Relaxed structures from a DFT study of Cr on Ga's site in InGaAs2 (P-4m2)

They can include metastable forms and reference structures, such as a clean host or a free molecule. Learned potentials proposed many of the starting structures, and made any amorphous part.

A periodic cell (As128CrGa63In64, net moment 3 μB), relaxed in HSE06:
256
Lattice="-16.6389 0 11.8529 16.6389 0 11.8529 0 16.6389 -11.8529" pbc="T T T"
As -0.002 14.533 -10.256
As 2.078 16.522 -7.6
As -2.082 16.632 -7.524
In 0.021 16.62 -5.957
In 4.136 16.62 -5.957
In -0.006 12.466 -5.926
In -4.162 16.636 -5.928
As 0.002 6.234 -4.322
As -4.162 10.398 -4.333
As -0.003 10.391 -4.328
As 4.161 10.392 -4.328
As -8.326 14.563 -4.325
As -4.164 14.558 -4.333
As 0 14.554 -4.34
As 4.158 14.554 -4.34
As 8.322 14.558 -4.333
Ga -2.075 6.235 -2.952
Ga -6.24 10.4 -2.963
Ga -2.084 10.399 -2.965
Ga 2.079 10.398 -2.963
Ga -10.406 14.564 -2.952
Ga -6.243 14.559 -2.962
Ga -2.081 14.561 -2.971
Ga 2.079 14.557 -2.97
Ga 6.239 14.561 -2.971
Ga 10.401 14.559 -2.962
Ga 2.079 6.235 -2.949
As -2.086 8.323 -1.595
As 2.079 8.323 -1.592
As -6.239 12.479 -1.595
As -2.081 12.483 -1.6
As 2.079 12.481 -1.598
As 6.239 12.483 -1.601
In 0.009 0.005 0.041
In -4.161 4.161 0.003
In 0.01 4.155 0.041
In 4.149 4.155 0.041
In -4.163 8.321 0.002
In -0.006 8.334 -0.005
In 4.165 8.334 -0.005
In 8.322 8.321 0.002
In -8.317 12.478 0.002
In -4.159 12.482 -0.001
In -0.002 12.488 -0.005
In 4.16 12.489 -0.005
In 8.317 12.482 -0.001
In 12.476 12.478 0.002
As -4.163 2.08 1.597
As 0.025 2.079 1.649
As 4.134 2.08 1.649
As -8.325 6.236 1.591
As -4.165 6.242 1.597
As 8.323 6.242 1.597
As -0.001 6.266 1.597
As 4.16 6.266 1.597
As -12.479 10.385 1.593
As -8.32 10.397 1.596
As -4.16 10.403 1.595
As -0.001 10.414 1.593
As 4.16 10.414 1.593
As 8.319 10.403 1.595
As 12.479 10.397 1.595
As -12.48 14.533 1.597
As -8.316 14.557 1.597
As -4.156 14.563 1.591
As 0.001 14.568 1.59
As 4.158 14.568 1.59
As 8.314 14.563 1.591
As 12.474 14.557 1.597
Ga -6.245 2.08 2.967
Ga -2.087 2.08 2.971
Ga 6.245 2.08 2.971
Ga -6.246 6.238 2.962
Ga -2.082 6.249 2.961
Ga 6.24 6.249 2.961
Ga 2.079 6.358 2.964
Ga -10.401 10.391 2.963
Ga -6.24 10.4 2.964
Ga -2.08 10.408 2.963
Ga 6.238 10.408 2.963
Ga 10.399 10.4 2.964
Ga 2.079 10.451 2.96
Ga -14.56 14.441 2.963
Ga 14.557 14.55 2.961
Ga -10.399 14.55 2.962
Ga -6.235 14.561 2.962
Ga -2.077 14.565 2.962
Ga 2.079 14.58 2.961
Ga 6.235 14.565 2.962
Ga 10.393 14.561 2.962
Cr 2.079 2.08 3.097
As -6.245 4.16 4.333
As -2.082 4.167 4.329
As 6.24 4.167 4.329
As 2.079 4.277 4.254
As -10.402 8.312 4.333
As -6.245 8.318 4.331
As -2.084 8.327 4.331
As 6.242 8.327 4.331
As 10.403 8.318 4.331
As 2.079 8.401 4.342
As -14.56 12.398 4.342
As -10.397 12.472 4.331
As -6.236 12.481 4.331
As -2.079 12.487 4.332
As 2.079 12.514 4.336
As 6.237 12.487 4.333
As 10.394 12.481 4.331
As 14.555 12.472 4.331
As -10.399 16.632 4.329
In -8.324 0.003 5.932
In -12.481 4.155 5.934
In -8.324 4.157 5.932
In -4.161 4.162 5.925
In 0.022 4.179 5.896
In 4.137 4.18 5.896
In 8.32 4.163 5.925
In 12.482 4.157 5.932
In -12.479 8.31 5.931
In -8.323 8.315 5.929
In -4.164 8.321 5.924
In -0.005 8.332 5.927
In 4.164 8.333 5.927
In 8.322 8.321 5.925
In 12.482 8.315 5.929
In 16.638 8.31 5.931
In -12.475 12.467 5.927
In -8.317 12.478 5.925
In -4.157 12.484 5.929
In -0.001 12.489 5.931
In 4.16 12.489 5.931
In 8.316 12.484 5.929
In 12.475 12.478 5.925
In -8.319 16.637 5.925
As -12.483 2.08 7.534
As -8.327 2.08 7.531
As -4.162 2.08 7.515
As 0.012 2.08 7.479
As 4.146 2.08 7.479
As 8.32 2.08 7.515
As 12.485 2.08 7.531
As -12.482 6.234 7.531
As -8.326 6.236 7.528
As -4.164 6.241 7.52
As 0 6.245 7.513
As 4.158 6.245 7.514
As 8.322 6.241 7.52
As 12.484 6.236 7.528
As -8.318 10.398 7.52
As -4.162 10.401 7.52
As -0.003 10.408 7.525
As 4.161 10.408 7.525
As 8.321 10.401 7.52
As -4.155 14.563 7.528
As 0.002 14.565 7.531
As 4.157 14.565 7.531
Ga -14.56 2.08 8.91
Ga -10.407 2.08 8.907
Ga -6.241 2.08 8.89
Ga -2.069 2.08 8.863
Ga 2.079 2.08 8.866
Ga 6.227 2.08 8.863
Ga 10.399 2.08 8.89
Ga 14.565 2.08 8.907
Ga -10.406 6.236 8.901
Ga -6.242 6.24 8.891
Ga -2.081 6.238 8.882
Ga 2.079 6.242 8.882
Ga 6.24 6.238 8.882
Ga 10.401 6.24 8.891
Ga -10.397 10.399 8.888
Ga -6.24 10.4 8.889
Ga -2.084 10.4 8.888
Ga 2.079 10.401 8.89
Ga 6.242 10.4 8.888
Ga -2.075 14.563 8.901
Ga 2.079 14.564 8.904
As -2.076 0.006 10.244
As 2.079 0.004 10.243
As 6.234 0.006 10.244
As -2.076 4.155 10.244
As 2.079 4.156 10.243
As 6.234 4.155 10.244
As -10.412 0.002 10.28
As -6.24 0.001 10.259
As 10.399 0.001 10.259
As -14.56 4.159 10.281
As -10.412 4.158 10.28
As -6.24 4.159 10.259
As 10.399 4.159 10.259
As 14.57 4.158 10.28
As -10.395 8.323 10.258
As -6.239 8.32 10.258
As -2.081 8.316 10.253
As 2.079 8.318 10.254
As 6.239 8.317 10.253
As 10.397 8.32 10.258
As -6.242 12.479 10.258
As -2.086 12.476 10.257
As 2.079 12.476 10.261
As 6.244 12.476 10.258
In -4.154 0.003 11.846
In 0.001 0.004 11.842
In 4.157 0.004 11.842
In 8.313 0.003 11.846
In -4.154 4.157 11.846
In 0.001 4.156 11.842
In 4.157 4.156 11.842
In 8.313 4.157 11.846
In -0.002 8.31 11.848
In 4.16 8.311 11.848
In -0.007 12.465 11.848
In 4.164 12.465 11.848
In -12.49 0.005 11.894
In -8.32 -0.001 11.857
In 12.478 -0.001 11.856
In -8.32 4.161 11.856
In -4.158 8.317 11.852
In 8.317 8.318 11.852
As -4.158 2.08 13.446
As 0 2.08 13.443
As 4.158 2.08 13.443
As 8.316 2.08 13.446
As -4.155 6.236 13.444
As 0.001 6.231 13.443
As 4.158 6.231 13.443
As -0.001 10.385 13.446
As -8.317 2.08 13.45
Ga -6.236 2.08 14.819
Ga -2.078 2.08 14.816
Ga 2.079 2.08 14.815
Ga 6.236 2.08 14.816
Ga -6.235 6.238 14.815
Ga -2.077 6.234 14.815
Ga 2.079 6.219 14.814
Ga 6.235 6.234 14.815
Ga 2.079 10.348 14.812
Ga -2.08 10.391 14.816
As -6.236 0 16.186
As -2.078 0.003 16.187
As 2.079 0.01 16.189
As 6.236 0.003 16.187
As 10.394 0 16.186
As 2.079 4.15 16.189
As -6.236 4.16 16.186
As -2.078 4.157 16.187
As 6.236 4.157 16.187
As -2.079 8.312 16.185
As 2.079 8.285 16.189
In -4.157 0.003 17.785
In 0 0.005 17.787
In 4.158 0.005 17.787
In 0 4.155 17.787
As 0.002 2.08 19.387
As -2.069 0.002 22.132
As 2.079 0.001 22.134

A periodic cell (As128CrGa63In64, charge -1, net moment 4 μB), relaxed in HSE06:
256
Lattice="-16.6389 0 11.8529 16.6389 0 11.8529 0 16.6389 -11.8529" pbc="T T T"
As -0.01 14.554 -10.262
Ga 2.072 14.555 -8.893
As -2.086 16.63 -7.518
As 2.076 16.637 -7.524
In -0.008 8.32 -5.921
In -4.164 12.473 -5.909
In -0.008 12.479 -5.921
In 4.156 12.485 -5.932
In -8.318 16.624 -5.915
In -4.162 16.624 -5.915
In -0.002 16.636 -5.927
As -0.002 6.239 -4.328
As -4.166 10.399 -4.306
As -0.003 10.4 -4.325
As 4.16 10.399 -4.343
As -8.314 14.55 -4.311
As -4.166 14.55 -4.31
As -0.002 14.56 -4.327
As 4.157 14.563 -4.334
As 8.315 14.557 -4.345
Ga -2.078 6.245 -2.953
Ga 2.086 10.399 -2.968
Ga -10.402 14.554 -2.953
Ga -2.078 14.554 -2.953
Ga 2.082 14.562 -2.964
Ga 6.244 14.561 -2.974
Ga -6.24 10.399 -2.916
Ga -2.078 10.4 -2.945
Ga -6.24 14.537 -2.923
As -2.083 8.316 -1.581
As 2.088 8.318 -1.6
As -2.082 12.483 -1.581
As 2.088 12.481 -1.6
As 6.248 12.474 -1.616
As 10.399 16.637 -1.602
As -6.24 12.468 -1.533
In -4.154 4.157 0.005
In 0.001 4.159 0.004
In 4.162 4.161 0
In 0.009 8.318 -0.003
In 4.174 8.322 -0.012
In 0.009 12.481 -0.003
In 4.174 12.477 -0.012
In 8.325 12.476 -0.018
In 8.319 16.632 -0.006
In 12.478 16.632 -0.006
In -8.342 8.354 0.061
In -4.138 8.354 0.061
In -8.342 12.445 0.06
In -4.138 12.445 0.06
As -4.161 2.066 1.593
As -0.002 2.077 1.597
As 4.161 2.083 1.597
As -8.32 6.223 1.601
As -4.161 6.223 1.601
As 0.006 6.239 1.596
As 4.168 6.245 1.591
As 8.322 6.25 1.588
As -12.56 10.399 1.586
As 0.08 10.399 1.586
As 4.196 10.399 1.588
As 8.33 10.399 1.585
As 12.468 10.4 1.585
As 8.322 14.549 1.588
As 12.475 14.549 1.588
As -12.486 14.56 1.596
As -8.32 14.576 1.601
As -4.16 14.576 1.601
As 0.006 14.56 1.596
As 4.168 14.554 1.591
As -8.421 10.4 1.672
As -4.06 10.4 1.672
Ga -10.494 10.4 2.941
Ga -1.986 10.399 2.941
Ga -2.085 2.072 2.966
Ga 2.079 2.08 2.963
Ga 6.244 2.088 2.966
Ga -6.24 6.145 2.985
Ga -10.401 6.239 2.963
Ga -2.08 6.239 2.963
Ga 2.087 6.244 2.96
Ga 6.247 6.247 2.963
Ga 10.399 6.263 2.963
Cr -6.24 10.399 2.964
Ga 2.13 10.399 2.962
Ga 6.263 10.399 2.963
Ga 10.399 10.4 2.963
Ga 14.535 10.4 2.963
Ga 10.399 14.536 2.963
Ga -10.401 14.56 2.963
Ga -2.079 14.56 2.963
Ga 2.087 14.555 2.96
Ga 6.247 14.552 2.963
Ga 14.551 14.552 2.963
Ga -6.24 14.654 2.985
As -6.24 4.079 4.34
As -2.079 4.153 4.33
As 2.083 4.162 4.329
As 6.244 4.169 4.335
As -6.24 8.218 4.255
As -10.417 8.32 4.325
As -2.063 8.32 4.325
As 2.093 8.32 4.333
As 6.249 8.323 4.338
As 10.399 8.331 4.341
As -14.573 12.479 4.333
As -10.417 12.479 4.325
As -2.063 12.479 4.325
As 2.093 12.479 4.333
As 6.25 12.476 4.338
As 10.399 12.468 4.341
As 14.548 12.476 4.338
As -6.24 12.581 4.254
As 2.083 16.637 4.329
As 6.244 16.63 4.335
As 10.399 16.602 4.338
In 4.159 0.002 5.923
In 8.317 0.01 5.929
In -8.322 4.15 5.929
In -4.158 4.15 5.929
In 0 4.158 5.922
In 4.161 4.163 5.926
In 8.321 4.175 5.938
In 12.476 4.175 5.938
In -12.483 8.314 5.921
In -8.286 8.298 5.866
In -4.195 8.298 5.866
In 0.002 8.314 5.921
In 4.166 8.32 5.932
In 8.323 8.326 5.944
In 12.475 8.326 5.944
In -8.286 12.501 5.866
In -4.195 12.501 5.865
In 0.002 12.485 5.921
In 4.166 12.479 5.932
In 8.323 12.473 5.944
In 4.161 16.636 5.926
As -12.481 2.079 7.519
As -8.322 2.071 7.526
As -4.158 2.071 7.526
As 0.001 2.079 7.519
As 4.158 2.081 7.519
As 8.317 2.089 7.526
As 12.48 2.089 7.526
As -12.482 6.236 7.519
As -8.323 6.242 7.507
As -4.157 6.242 7.507
As 0.002 6.236 7.519
As 4.161 6.239 7.525
As 8.325 6.249 7.542
As 12.473 6.249 7.542
As -8.308 10.4 7.459
As -4.172 10.4 7.459
As -0.001 10.399 7.51
As 4.162 10.4 7.528
As 8.324 10.399 7.547
As -4.157 14.557 7.507
As 0.002 14.563 7.519
As 4.161 14.56 7.525
Ga -10.378 10.399 8.849
Ga -6.24 10.4 8.842
Ga -2.103 10.399 8.849
Ga -14.56 2.08 8.889
Ga -10.402 2.077 8.89
Ga -6.24 2.073 8.894
Ga -2.078 2.077 8.89
Ga 2.079 2.08 8.889
Ga 6.237 2.083 8.89
Ga 10.399 2.087 8.894
Ga 14.561 2.083 8.89
Ga -14.557 6.237 8.889
Ga -10.395 6.238 8.879
Ga -6.24 6.238 8.871
Ga -2.085 6.238 8.879
Ga 2.076 6.237 8.889
Ga 6.237 6.245 8.9
Ga 10.399 6.262 8.93
Ga 2.072 10.4 8.885
Ga 6.237 10.4 8.908
Ga -6.24 14.561 8.871
Ga -2.085 14.561 8.879
Ga 2.076 14.562 8.889
As -10.391 8.325 10.237
As -6.24 8.325 10.232
As -2.089 8.325 10.237
As -6.24 12.474 10.232
As -2.089 12.474 10.237
As -10.404 0.003 10.26
As -6.24 0 10.269
As -2.077 0.003 10.26
As 2.08 0.002 10.26
As 6.238 -0.001 10.254
As -14.559 4.158 10.26
As -10.401 4.161 10.254
As -6.24 4.162 10.251
As -2.08 4.161 10.253
As 2.078 4.158 10.259
As 6.235 4.158 10.26
As 10.399 4.16 10.269
As 14.562 4.158 10.26
As 2.071 8.318 10.253
As 6.241 8.316 10.272
As 10.399 8.331 10.32
As 2.071 12.481 10.253
As 6.241 12.483 10.272
In -8.32 4.167 11.847
In -4.161 4.167 11.847
In -8.314 8.323 11.835
In -4.166 8.323 11.835
In -0.015 8.322 11.841
In -4.166 12.476 11.835
In -0.015 12.477 11.841
In -12.482 0.001 11.856
In -8.326 0.003 11.858
In -4.154 0.003 11.858
In 0.001 0.001 11.857
In 4.162 -0.001 11.853
In 16.635 -0.001 11.853
In -0.004 4.161 11.853
In 4.157 4.159 11.856
In 8.313 4.157 11.858
In 4.15 8.318 11.85
In 4.15 12.481 11.85
As -8.319 2.094 13.446
As -4.161 2.094 13.446
As 8.32 2.066 13.446
As -0.01 6.245 13.444
As 4.153 6.239 13.449
As -4.164 6.25 13.441
As -0.038 10.399 13.441
As -0.002 2.083 13.45
As 4.161 2.077 13.45
Ga 10.399 2.029 14.817
Ga -6.24 2.131 14.817
Ga -2.085 2.088 14.819
Ga 2.079 2.08 14.816
Ga 6.244 2.072 14.819
Ga -2.088 6.247 14.816
Ga 2.072 6.244 14.813
Ga 2.029 10.399 14.815
As -10.401 0.007 16.183
As -2.079 0.007 16.183
As -6.24 0.081 16.193
As -6.24 4.197 16.191
As -2.086 4.169 16.188
As 2.076 4.162 16.182
As 6.238 4.153 16.183
As -2.091 8.323 16.191
As 2.066 8.32 16.186
In -4.158 0.01 17.782
In 0 0.002 17.775
In -0.002 4.163 17.779
In 4.159 4.158 17.775
As 0.001 2.081 19.372
As -2.08 -0.001 22.106
As 2.078 0.002 22.112

A periodic cell (As128CrGa63In64, net moment 3 μB), relaxed in DD-r2SCAN (8% exact exchange):
256
Lattice="-16.5781 0 11.8196 16.5781 0 11.8196 0 16.5781 -11.8196" pbc="T T T"
As -0.001 14.481 -10.223
As 2.072 16.466 -7.579
As -2.075 16.572 -7.507
In -0.005 12.421 -5.909
In -4.146 16.575 -5.912
In 0.02 16.559 -5.939
In 4.123 16.559 -5.939
As 0.002 6.211 -4.306
As -4.147 10.36 -4.317
As -0.003 10.353 -4.312
As 4.146 10.354 -4.312
As -8.295 14.509 -4.309
As -4.149 14.504 -4.317
As 0.001 14.501 -4.323
As 4.143 14.501 -4.324
As 8.292 14.504 -4.317
Ga -6.217 10.361 -2.955
Ga -2.076 10.361 -2.956
Ga 2.072 10.36 -2.955
Ga -6.219 14.506 -2.954
Ga -2.074 14.507 -2.962
Ga 2.072 14.504 -2.962
Ga 6.217 14.507 -2.962
Ga 10.363 14.506 -2.954
Ga -2.067 6.213 -2.944
Ga 2.072 6.212 -2.941
Ga -10.367 14.51 -2.944
As -2.078 8.292 -1.594
As 2.072 8.292 -1.591
As -6.216 12.433 -1.594
As -2.073 12.437 -1.599
As 2.072 12.435 -1.597
As 6.216 12.437 -1.599
In 0.008 0.006 0.04
In -4.145 4.146 0.003
In 0.009 4.138 0.04
In 4.135 4.139 0.04
In -4.148 8.291 0.002
In -0.006 8.303 -0.004
In 4.149 8.303 -0.004
In 8.291 8.291 0.002
In -8.287 12.432 0.002
In -4.143 12.436 -0.001
In -0.002 12.443 -0.005
In 4.145 12.443 -0.005
In 8.287 12.436 -0.001
In 12.43 12.432 0.002
As -4.148 2.072 1.596
As 0.028 2.072 1.648
As 4.116 2.072 1.648
As -8.295 6.213 1.591
As -4.149 6.219 1.596
As 0 6.242 1.597
As 4.144 6.242 1.597
As 8.293 6.219 1.596
As -12.434 10.347 1.592
As -8.29 10.358 1.595
As -4.145 10.364 1.595
As -0.001 10.375 1.592
As 4.145 10.375 1.592
As 8.288 10.364 1.595
As 12.433 10.358 1.595
As -12.434 14.481 1.597
As -8.286 14.504 1.596
As -4.14 14.51 1.591
As 0.001 14.515 1.59
As 4.143 14.515 1.59
As 8.283 14.51 1.591
As 12.429 14.504 1.596
Ga -6.222 2.072 2.958
Ga -2.077 2.072 2.96
Ga 6.221 2.072 2.96
Ga -6.223 6.215 2.953
Ga -2.074 6.226 2.953
Ga 6.217 6.226 2.953
Ga 2.072 6.332 2.958
Ga -10.363 10.353 2.955
Ga -6.217 10.361 2.956
Ga -2.072 10.369 2.955
Ga 2.072 10.412 2.951
Ga 6.215 10.369 2.955
Ga 10.361 10.361 2.956
Ga -14.506 14.391 2.958
Ga -10.361 14.497 2.953
Ga -6.212 14.507 2.953
Ga -2.069 14.511 2.954
Ga 2.072 14.527 2.953
Ga 6.213 14.511 2.954
Ga 10.355 14.507 2.953
Ga 14.504 14.497 2.953
Cr 2.072 2.072 3.087
As 2.072 4.256 4.241
As -6.222 4.144 4.317
As -2.074 4.151 4.313
As 6.218 4.151 4.313
As -10.364 8.282 4.317
As -6.222 8.287 4.315
As -2.076 8.296 4.315
As 6.219 8.296 4.315
As 10.365 8.287 4.315
As 2.072 8.37 4.326
As -14.506 12.353 4.326
As -10.359 12.426 4.315
As -6.213 12.435 4.315
As -2.071 12.441 4.317
As 6.215 12.441 4.317
As 10.356 12.435 4.315
As 14.502 12.426 4.315
As 2.072 12.468 4.32
As -10.36 16.572 4.313
In -8.294 0.002 5.915
In -12.435 4.14 5.917
In -8.294 4.142 5.915
In -4.146 4.147 5.908
In 8.29 4.147 5.908
In 12.437 4.142 5.915
In 0.02 4.163 5.88
In 4.123 4.163 5.88
In -12.434 8.28 5.914
In -8.293 8.285 5.913
In -4.148 8.291 5.908
In -0.005 8.302 5.91
In 4.149 8.302 5.91
In 8.292 8.291 5.908
In 12.436 8.284 5.913
In 16.577 8.28 5.914
In -12.43 12.421 5.91
In -8.286 12.432 5.908
In -4.142 12.438 5.913
In -0.001 12.443 5.914
In 4.144 12.443 5.914
In 8.285 12.438 5.913
In 12.43 12.432 5.908
In -8.288 16.576 5.908
As -12.437 2.072 7.517
As -8.296 2.072 7.513
As -4.147 2.072 7.498
As 0.012 2.072 7.463
As 4.132 2.072 7.463
As 8.29 2.072 7.498
As 12.44 2.072 7.514
As -12.436 6.211 7.513
As -8.295 6.213 7.511
As -4.149 6.218 7.502
As 0.001 6.222 7.496
As 4.143 6.222 7.496
As 8.292 6.218 7.502
As 12.438 6.213 7.511
As -8.288 10.36 7.502
As -4.147 10.362 7.502
As -0.003 10.369 7.507
As 4.146 10.369 7.507
As 8.29 10.362 7.502
As -4.14 14.509 7.511
As 0.002 14.511 7.513
As 4.142 14.511 7.513
Ga -2.062 2.072 8.839
Ga 2.072 2.072 8.841
Ga 6.206 2.072 8.839
Ga -14.506 2.072 8.885
Ga -10.368 2.072 8.882
Ga -6.218 2.072 8.865
Ga 10.361 2.072 8.865
Ga 14.512 2.072 8.882
Ga -10.367 6.213 8.876
Ga -6.219 6.217 8.866
Ga -2.074 6.215 8.857
Ga 2.072 6.219 8.858
Ga 6.217 6.215 8.857
Ga 10.363 6.217 8.866
Ga -10.359 10.361 8.863
Ga -6.217 10.361 8.864
Ga -2.076 10.362 8.863
Ga 2.072 10.363 8.865
Ga 6.219 10.362 8.863
Ga -2.067 14.51 8.876
Ga 2.072 14.511 8.879
As -10.373 0.001 10.246
As -6.217 0.001 10.226
As -2.068 0.005 10.211
As 2.072 0.004 10.211
As 6.212 0.005 10.212
As 10.361 0.001 10.226
As -14.506 4.143 10.248
As -10.373 4.143 10.246
As -6.217 4.144 10.226
As -2.068 4.139 10.211
As 2.072 4.141 10.211
As 6.212 4.139 10.212
As 10.361 4.144 10.226
As 14.517 4.143 10.246
As -10.357 8.292 10.225
As -6.216 8.289 10.225
As -2.073 8.286 10.22
As 2.072 8.287 10.222
As 6.217 8.286 10.22
As 10.36 8.289 10.226
As -6.218 12.433 10.226
As -2.078 12.43 10.225
As 2.072 12.431 10.228
As 6.221 12.43 10.225
In -8.289 -0.001 11.823
In -4.139 0.003 11.813
In 0.001 0.004 11.809
In 4.142 0.004 11.809
In 8.282 0.003 11.813
In 12.433 -0.001 11.823
In -8.289 4.146 11.823
In -4.139 4.142 11.813
In 0.001 4.14 11.809
In 4.142 4.14 11.809
In 8.283 4.142 11.813
In -4.143 8.287 11.818
In -0.002 8.28 11.815
In 4.145 8.28 11.815
In 8.287 8.287 11.818
In -0.006 12.42 11.815
In 4.149 12.42 11.815
In -12.443 0.006 11.86
As -8.286 2.072 13.416
As -4.142 2.072 13.411
As 0.001 2.072 13.409
As 4.143 2.072 13.409
As 8.286 2.072 13.412
As -4.14 6.213 13.41
As 0.001 6.208 13.409
As 4.143 6.208 13.409
As -0.001 10.347 13.411
Ga -6.213 2.072 14.778
Ga -2.07 2.072 14.774
Ga 2.072 2.072 14.773
Ga 6.213 2.072 14.774
Ga -6.212 6.215 14.773
Ga -2.069 6.211 14.773
Ga 2.072 6.196 14.772
Ga 6.213 6.211 14.773
Ga 2.072 10.31 14.771
Ga -2.072 10.353 14.774
As -6.213 0 16.137
As -2.07 0.003 16.138
As 2.072 0.01 16.14
As 6.213 0.003 16.138
As 10.356 0 16.137
As -6.213 4.144 16.137
As -2.07 4.142 16.138
As 2.072 4.135 16.14
As 6.213 4.142 16.138
As -2.071 8.282 16.136
As 2.072 8.255 16.14
In -4.141 0.002 17.734
In 0 0.004 17.737
In 4.143 0.004 17.737
In 0 4.14 17.737
As 0.002 2.072 19.336
As -2.061 0.001 22.066
As 2.072 0.001 22.068
